(100)-oriented molybdenum diarsenide surface (Cmc2_1), 9.7 Å thick film
functional: r²SCAN
nearest-neighbor distance averaged over all atoms: 2.458 Å
height difference between the highest and lowest nuclei in the film: 8.505 Å
minimum interatomic distance: 2.380 Å

(11-20)-oriented Ba6IrPt surface (R-3), 7.6 Å thick film
functional: r²SCAN
nearest-neighbor distance averaged over all atoms: 2.924 Å
height difference between the highest and lowest nuclei in the film: 6.340 Å
minimum interatomic distance: 2.755 Å

(110)-oriented HfCu2 surface (I4/mmm), 6.9 Å thick film
functional: r²SCAN
nearest-neighbor distance averaged over all atoms: 2.624 Å
height difference between the highest and lowest nuclei in the film: 4.770 Å
minimum interatomic distance: 2.583 Å

(110)-oriented HfFe2Ge surface (Fm-3m), 16.7 Å thick film
functional: GGA-PBEsol
nearest-neighbor distance averaged over all atoms: 2.523 Å
height difference between the highest and lowest nuclei in the film: 14.88 Å
minimum interatomic distance: 2.442 Å

(100)-oriented ordered PbS0.5Se0.5 surface (Fmmm), 10.6 Å thick film
functional: r²SCAN
nearest-neighbor distance averaged over all atoms: 2.887 Å
height difference between the highest and lowest nuclei in the film: 8.518 Å
minimum interatomic distance: 2.807 Å

(110)-oriented FeCo5 surface (P4/mmm), 3.5 Å thick film
functional: GGA-PBEsol
nearest-neighbor distance averaged over all atoms: 2.338 Å
height difference between the highest and lowest nuclei in the film: 1.906 Å
minimum interatomic distance: 2.301 Å

(11-20)-oriented Pt3Pd2Zn4 surface (P-3m1), 8.5 Å thick film
functional: r²SCAN
nearest-neighbor distance averaged over all atoms: 2.564 Å
height difference between the highest and lowest nuclei in the film: 6.675 Å
minimum interatomic distance: 2.538 Å

(100)-oriented HfNbAu surface (P4/nmm), 6.8 Å thick film
functional: r²SCAN
nearest-neighbor distance averaged over all atoms: 2.750 Å
height difference between the highest and lowest nuclei in the film: 5.158 Å
minimum interatomic distance: 2.735 Å